DFT (r2SCAN) predicts that TiTc$_3$ intermetallic in #225 (spin-orbit: if heavy) has a logarithmic average phonon frequency ω$_{log}$ of 17.6 meV, a clean-limit London penetration depth (r2SCAN, with any spin-orbit correction) of 59 nm, a ξ$_{clean}$ (r²SCAN, incl. spin-orbit coupling correction, if any) of 26 nm, a relative width of the superconducting gap distribution on the Fermi surface in r2SCAN, with any spin-orbit coupling correction of 53 % and a product λ⟨ω²⟩ of EPC constant and mean square phonon frequency in r2SCAN, with any SOC correction of 342 meV².
DFT (r2SCAN) predicts that iron distannide in #140 has an enthalpy of formation of 0.12 eV/atom.
hybrid DFT (HSE06) predicts that Zr$_2$N$_2$Te in #194 has a V/N of 16.5 Å³/atom.
r2SCAN, from the optical spectrum gives BaNdNbVO$_6$ in #113 a Drude plasma frequency of 1.94 eV.
hybrid DFT (HSE06) gives ordered In$_{0.5}$Ga$_{0.5}$S in #62 a calculated smallest direct gap of 2.62 eV.
r2SCAN+rVV10 with the gap of HSE06, with independent particles gives chalcopyrite lithium gallium ditelluride (gap: HSE06) a thickness for OD 3 at 193 nm of 47 nm, a film n at 193 nm of 2.00 and a k (film, λ = 193 nm) of 2.22.
r2SCAN's bands with HSE06's correction to the gap (with spin-orbit coupling) gives full-Heusler Fe$_2$TiSi (temperature: 600, doping: 21) a calculated E$_g$ with SOC (negative values indicate band overlap) of 1.91 eV.
AMSET without the carriers' screening of phonons (r2SCAN's bands fitted to HSE06's, with spin-orbit coupling) gives tin(IV) selenide in #122 (temperature: 900, bands: hse06, carriers: holes, doping: 19) a Seebeck coefficient calculated with AMSET at 900 K and a hole concentration of 10¹⁹ cm⁻³ of 526 μV K⁻¹, a maximum p-type power factor at 900 K from AMSET of 4.0 μW/(cm K²), an AMSET best-axis power factor S²σ at optimal hole doping at 900 K of 4.1 μW/(cm K²), a p-type power factor anisotropy at 900 K (AMSET, best-axis peak over worst-axis value at the same doping) of 1.1 and a dimensionless figure of merit at 900 K, optimized over hole concentration, for an assumed phonon thermal conductivity of 0.31.
Boltzmann equation in r2SCAN+U predicts that Mn$_2$Ge$_3$O$_8$ in #12 has a relative contribution of phonon coherences to the lattice thermal conductivity at 300 K (BTE, r2SCAN+U) of 3.78 % and an average frequency-normalised phonon broadening at 300 K at the r2SCAN+U level of 1.7 %.
hybrid DFT (HSE06) predicts that ZnBe$_5$O$_6$ (zinc beryllium oxide) in #157 (temperature: 300) has a c-axis lattice thermal conductivity at 300 K from the Boltzmann transport equation with HSE06 of 47.00 W/(m K).
r2SCAN+rVV10 gives Cs$_2$NaCdBiTe in #26 a theoretical density of 5.44 g/cm^3, a decomposition energy (negative if stable) of 174 meV per atom and an atomization energy per atom of 2.18 eV/atom.
DFT (r2SCAN) predicts that LiAu$_2$Sn intermetallic in #225 has a calculated VBM–CBM gap of 0.00 eV.
r2SCAN, harmonic gives TaNbNi6 in Pmm2 a min. optical phonon freq. at Γ (DFT-r2SCAN, neg. if imag.) of 124 cm-1, a r2SCAN maximum zone-center phonon frequency without the nonanalytic correction of 269 cm-1, an ω$_{min}$ at cell-doubling q-points (r2SCAN, negative if imaginary) of 70 cm-1, a frequency of the most unstable phonon mode from r2SCAN (negative, or 0 if all modes are stable) of 0 cm-1, a maximum phonon wavenumber at the r2SCAN level of 284 cm-1 and a mean phonon wavenumber at the r²SCAN level of 191 cm-1.
r2SCAN+rVV10 gives Pr$_4$BiPdTe$_3$ (praseodymium bismuth palladium telluride) in #160 a mean imaginary relative permittivity ε″ due to interband transitions in the 800–2500 nm range of 6.3, an average C$_{abs}$/V of a small sphere in water (λ = 700–1350 nm) of 18.1 μm² per μm³ and an average C$_{abs}$/V of a small sphere in water (λ = 400–700 nm) of 13.3 μm² per μm³.
r2SCAN+rVV10 gives K$_2$PbTeCl$_2$ in #139 a magnetization M of 0.00 μ_B/atom.
r2SCAN+rVV10 predicts that Hg$_2$Cd$_2$GeS$_6$ in #9 has a bulk modulus K of 44 GPa.
DFT (r2SCAN) gives Ti$_2$Ni$_2$Sn intermetallic in #136 a magnetization M of 0.00 μ_B/atom.
DFT (r2SCAN) predicts that TiRe4N3 in P-6m2 has a V/N of 10.9 Å³/atom.
r2SCAN+rVV10 gives alpha-germanium monotelluride in #160 (temperature: 300) a phonon thermal conductivity along the c axis at 300 K from r2SCAN Boltzmann transport calculations of 2.73 W/(m K). As measured, GeTe (R3m) has a thermal conductivity of 7 W/(m K) (300 K).
DFT (r2SCAN) predicts that a (0001) slab of InTiNb$_2$O$_6$ (indium titanium niobium oxide) in #193 has an electron work function of 4.82 eV.
r2SCAN+U gives Tm$_3$Ni$_2$TaO$_9$ (thulium nickel tantalum oxide) in #14 an enthalpy of formation of -3.15 eV/atom.
Boltzmann transport with scattering in proportion to the density of states (r2SCAN's bands fitted to HSE06's, with spin-orbit coupling) gives ordered HfTe$_{0.75}$Se$_{1.25}$ in #160 a Seebeck coefficient α (no doping, 300 K, 1/τ ∝ DOS) of 32 μV K⁻¹, a Seebeck coefficient α with DOS-proportional scattering at an n-type carrier density of 10²⁰ cm⁻³ and 300 K of -22 μV K⁻¹ and a Seebeck coefficient at 300 K and a hole concentration of 10²⁰ cm⁻³ (scattering rate proportional to the DOS) of 0.0 μV K⁻¹.
r2SCAN's bands fitted to HSE06's (with spin-orbit coupling) predicts that K3SbS3 in P213 (temperature: 600, bands: hse06, doping: 21) has a signed HSE06+SOC energy gap of the underlying bands (negative = overlap) of 3.51 eV.
DFT (r2SCAN) predicts that LiTb$_2$Ni$_6$Al$_7$Si$_2$ in #65 has a bulk modulus K of 126 GPa.